When Se-decorated O vacancy near the interface of amorphous SiO₂ on amorphous InGaZnO₄ (interface model 2) (1.2 Å from interface 1 on the amorphous InGaZnO₄ side) is calculated with TASK (remark: one site in one model; a metastable level in HSE06; the glass itself may hold the carrier; includes a wider rearrangement of the stack; the same calculation in HSE06 missed its lab check), the defect level (+1/0) above EV of a-InGaZnO₄ is 0.19 eV.

We ran DFT (r2SCAN) on H interstitial near the amorphous Al₂O₃/amorphous InGaZnO₄ interface (distance to interface 2 = 5.2 Å, in a-Al₂O₃, CN(O) = 1 at q = +1, CN(Al) = 1 at q = -1) (remark: one site in one model; a metastable level in HSE06; the same calculation in HSE06 missed its lab check) and found that its defect level (0/-1) above EV of a-InGaZnO₄ is 1.18 eV.